DFT results

formula	symmetry	theory	plasma frequency [eV]	rms Fermi velocity [×10⁵ m/s]	resistivity times mean free path [×10⁻¹⁶ Ω m²]	lowest plasma frequency [eV]	highest plasma frequency [eV]	resistivity times mean free path along best axis [×10⁻¹⁶ Ω m²]
Mn₅Ni₈Sn₃	R3̄m	r2SCAN	5.06	4.85	11.8	4.47	5.33	10.9